First-principles data

1. calcite-type FeBO<sub>3</sub> (R-3c), start: r²SCAN: spin-polarised G0W0 from r²SCAN energy separation from the CBM up to the lowest empty d state in one-shot GW on r2SCAN 0.00 eV
2. tetragonal Fe1 O6 Sb1 V1 (P4<sub>2</sub>nm): spin-polarised G0W0 from r²SCAN energy separation from the CBM up to the lowest empty d state in one-shot GW on r2SCAN 0.00 eV
3. cubic Mo2 O4 Zn1 (Fd-3m), start: r²SCAN: spin-polarised G0W0 from r²SCAN energy separation from the CBM up to the lowest empty d state in one-shot GW on r2SCAN 0.00 eV
4. monoclinic As2 S6 V1 Zn1 (C2), start: r²SCAN: spin-polarised G0W0 from r²SCAN energy separation from the CBM up to the lowest empty d state in one-shot GW on r2SCAN 1.58 eV
5. orthorhombic Cr1 Mg1 O4 V1 (Imma), start: r²SCAN: spin-polarised G0W0 from r²SCAN energy separation from the CBM up to the lowest empty d state in one-shot GW on r2SCAN 0.00 eV
6. spinel Ni<sub>2</sub>GeO<sub>4</sub>, start: r²SCAN: spin-polarised G0W0 from r²SCAN energy separation from the CBM up to the lowest empty d state in one-shot GW on r2SCAN 0.86 eV